Calculated properties

GGA-PBEsol predicts that La4Zr3TiBi2Sb2 (C2) has a volume of 27.2 Å3/atom.
EAM (force field) predicts that Fe2Pt5Ni3 (C2/m, #12) (+2% uniaxial strain parallel to [010]) has a volume of 12.7 Å3/atom.